Simulation summary

Ag3Zr2F14 [P-1] by r²SCAN (remark: without LO-TO splitting) → highest phonon wavenumber at q = 0 (without LO–TO splitting) 613 1/cm